DFT results

In the lab, Mg3V2O8 (orthorhombic, Cmce) shows a density of 3.473 g/cm³ (calculated from X-ray cell). Within DFT-HSE06, Mg3V2O8 (R-3m) is found to have an a of 5.997 angstrom, a cell parameter along the c axis of 13.71 angstrom, a density of 3.534 g/cm3, a nearest-neighbor distance averaged over all atoms of 1.782 angstrom and an average bond length from Mg to its 6 closest atoms of 2.101 angstrom.
P substituting for O (5-fold site) in Sr2ZrO4 (Pbam) (1 in 16) was studied in DFT-HSE06, where its a equals 6.070 angstrom, its lattice constant b equals 10.87 angstrom, its cell parameter along the c axis equals 3.373 angstrom, its mean distance between the dopant and the closest atom equals 2.576 angstrom and its ΔV/V (per-atom volumes) equals 6.598 %.
Within DFT-r2SCAN, a Pb dopant on an In site (site 2 of 2) in YSc₃In₂N₆ (Pm) (1 in 4) is found to have an a of 5.679 angstrom, a lattice constant b of 3.307 angstrom, a cell parameter along the c axis of 8.070 angstrom, a mean dopant-site bond length (CN = 6) of 2.406 angstrom and a ΔV/V (per-atom volumes) of 2.373 %.
Within DFT-r2SCAN, SrRuO3 (C2221) is found to have an a of 5.589 angstrom, a lattice constant b of 9.606 angstrom and a cell parameter along the c axis of 9.355 angstrom.
A (101̄0)-cut slab of RuB (about 12 Å thick) was studied in DFT-PBEsol, where its a equals 2.837 angstrom, its lattice constant b equals 5.734 angstrom, its nearest-neighbor distance averaged over all atoms equals 2.125 angstrom and its thickness d from the bottommost to the topmost atom equals 10.98 angstrom.
Sc₄Sb₂PS (P2/m) was studied in DFT-r2SCAN, where its a equals 6.771 angstrom, its lattice constant b equals 3.910 angstrom and its cell parameter along the c axis equals 6.910 angstrom.
Within DFT-r2SCAN, Ca₂Pd₆Sb (C2/m) is found to have an a of 9.893 angstrom, a lattice constant b of 5.684 angstrom and a cell parameter along the c axis of 6.297 angstrom.
A Pb dopant on a Ti site in Ti₃InN (R3̄m) (1 in 21) was studied in DFT-PBEsol, where its a equals 5.983 angstrom, its cell parameter along the c axis equals 7.244 angstrom, its mean dopant-site bond length (CN = 2) equals 2.614 angstrom and its ΔV/V (per-atom volumes) equals 2.771 %.
An As dopant on a Se site (site 2 of 4) in PbCd₅Se₆ (R3) (1 in 24) was studied in DFT-r2SCAN, where its a equals 7.687 angstrom, its cell parameter along the c axis equals 21.25 angstrom, its mean dopant-site bond length (CN = 4) equals 2.593 angstrom and its ΔV/V (per-atom volumes) equals -0.462 %.
A Se dopant on a S site (next to 1 S) in BaPd₂S₄ (P2₁/m) (1 in 32) was studied in DFT-HSE06, where its a equals 6.720 angstrom, its lattice constant b equals 6.834 angstrom, its cell parameter along the c axis equals 7.279 angstrom, its mean distance between the dopant and the closest atom equals 2.234 angstrom and its ΔV/V (per-atom volumes) equals 0.275 %.
Within DFT-r2SCAN, a Ru dopant on a W site in WAs₂ (C2/m) (1 in 12) is found to have an a of 9.060 angstrom, a lattice constant b of 3.367 angstrom, a cell parameter along the c axis of 7.692 angstrom, a mean dopant-site bond length (CN = 11) of 2.827 angstrom and a ΔV/V (per-atom volumes) of -0.037 %.
Within DFT-PBEsol, a S dopant on a B site in ZrFe₃B₂ (P6/mmm) (1 in 12) is found to have an a of 4.848 angstrom, a cell parameter along the c axis of 3.064 angstrom, a mean dopant-site bond length (CN = 6) of 2.149 angstrom and a ΔV/V (per-atom volumes) of 1.294 %.
Within DFT-PBEsol, LiNb3O8 (Cmcm) is found to have an a of 3.804 angstrom, a lattice constant b of 20.64 angstrom and a cell parameter along the c axis of 8.805 angstrom.
Within DFT-r2SCAN, CaLa2SnN (P4/mmm) is found to have an a of 5.095 angstrom and a cell parameter along the c axis of 4.946 angstrom.
Within DFT-HSE06, SnSi5N8 (Pm) is found to have an a of 7.714 angstrom, a lattice constant b of 2.980 angstrom and a cell parameter along the c axis of 7.843 angstrom.
Within DFT-r2SCAN, an Ag dopant on an Au site in Ni₂AuSe₃ (P3̄m1) (1 in 6) is found to have an a of 7.023 angstrom, a cell parameter along the c axis of 5.056 angstrom, a mean dopant-site bond length (CN = 6) of 2.812 angstrom and a ΔV/V (per-atom volumes) of 0.400 %.
Ca4GeTe5 (I4/mmm) was studied in DFT-r2SCAN, where its a equals 4.456 angstrom, its cell parameter along the c axis equals 31.74 angstrom, its density equals 4.589 g/cm3, its nearest-neighbor distance averaged over all atoms equals 3.128 angstrom and its average bond length from Ge to its 6 closest atoms equals 3.127 angstrom.
Mg substituting for Ag (site 2 of 2) in Ag3PSe4 (Pmn21) (1 in 12) was studied in DFT-PBEsol, where its a equals 7.926 angstrom, its lattice constant b equals 7.225 angstrom, its cell parameter along the c axis equals 6.567 angstrom, its mean dopant-site bond length (CN = 6) equals 2.952 angstrom and its ΔV/V (per-atom volumes) equals 0.971 %.
Te substituting for Sb in In5AsSb4 (I-4) (1 in 12) was studied in DFT-r2SCAN, where its a equals 10.26 angstrom, its cell parameter along the c axis equals 6.508 angstrom, its mean dopant-site bond length (CN = 4) equals 2.954 angstrom and its ΔV/V (per-atom volumes) equals 0.995 %.
Within DFT-r2SCAN, a Sb dopant on a Nb site in Z phase (NbCrN) (1 in 8) is found to have an a of 3.032 angstrom, a cell parameter along the c axis of 7.394 angstrom, a mean dopant-site bond length (CN = 5) of 2.372 angstrom and a ΔV/V (per-atom volumes) of 2.213 %.
Within DFT-r2SCAN, O substituting for C in Zr3AlC2 MAX phase (P63/mmc) (25% O) is found to have an a of 3.301 angstrom, a cell parameter along the c axis of 19.93 angstrom, a mean dopant-site bond length (CN = 6) of 2.367 angstrom and a ΔV/V (per-atom volumes) of -2.081 %.
A Ca dopant on a Mg site in Mg₃Y₃Au₂Al (P31m) (1 in 9) was studied in DFT-r2SCAN (remark: doubtful: the k-mesh, or the interpolation on it, may be too coarse), where its a equals 7.855 angstrom and its cell parameter along the c axis equals 3.966 angstrom.
Within DFT-r2SCAN, a Se dopant on a C site in rocksalt TiC (1 in 27) is found to have an a of 4.364 angstrom, a mean dopant-site bond length (CN = 6) of 2.369 angstrom and a ΔV/V (per-atom volumes) of 2.512 %.
Within DFT-r2SCAN, Ga substituting for Zn in Zn4P6N12O (I-43m) (1 in 8) is found to have an a of 8.049 angstrom, a mean dopant-site bond length (CN = 4) of 2.163 angstrom and a ΔV/V (per-atom volumes) of 0.961 %.
Within DFT-HSE06, Pb substituting for Al in KAlSiO4 (I-4) (1 in 4) is found to have an a of 5.355 angstrom, a cell parameter along the c axis of 7.922 angstrom, a mean dopant-site bond length (CN = 4) of 2.161 angstrom and a ΔV/V (per-atom volumes) of 4.618 %.
Within DFT-r2SCAN, a Mg dopant on an Ir site in A15 Ti₃Ir (1 in 8) is found to have an a of 5.027 angstrom, a mean dopant-site bond length (CN = 12) of 2.918 angstrom and a ΔV/V (per-atom volumes) of 1.894 %.
Zn substituting for Al in NiCu5Al2 (Fddd) (1 in 8) was studied in DFT-r2SCAN, where its a equals 7.132 angstrom, its lattice constant b equals 7.136 angstrom, its cell parameter along the c axis equals 14.89 angstrom, its mean dopant-site bond length (CN = 12) equals 2.561 angstrom and its ΔV/V (per-atom volumes) equals -0.060 %.
Within DFT-PBEsol, an Ir dopant on a Co site (next to 7 Si) in Ru₃Co₅Si₈ (R3) (1 in 10) is found to have an a of 6.421 angstrom, a cell parameter along the c axis of 15.71 angstrom, a mean dopant-site bond length (CN = 7) of 2.472 angstrom and a ΔV/V (per-atom volumes) of 1.463 %.
Within DFT-r2SCAN, LuPd2Si2 (I4/mmm) is found to have an a of 4.081 angstrom and a cell parameter along the c axis of 9.921 angstrom.
Within DFT-PBEsol, a P dopant on a B site (10-fold site) in Mn₅B₃ (Fmmm) (1 in 12) is found to have an a of 7.537 angstrom, a lattice constant b of 7.537 angstrom, a cell parameter along the c axis of 9.909 angstrom, a mean dopant-site bond length (CN = 10) of 2.334 angstrom and a ΔV/V (per-atom volumes) of 1.895 %.
An Au dopant on a Pd site (next to 4 Hf and 8 Pd) in ScHfPd₆ (P4/mmm) (1 in 24) was studied in DFT-r2SCAN, where its a equals 3.988 angstrom, its cell parameter along the c axis equals 7.940 angstrom, its mean dopant-site bond length (CN = 12) equals 2.826 angstrom and its ΔV/V (per-atom volumes) equals 0.446 %.
Within DFT-r2SCAN, Cd substituting for Sc in ScIn2AlN4 (Amm2) (1 in 4) is found to have an a of 3.404 angstrom, a lattice constant b of 6.902 angstrom, a cell parameter along the c axis of 9.532 angstrom, a mean dopant-site bond length (CN = 4) of 2.212 angstrom and a ΔV/V (per-atom volumes) of 0.833 %.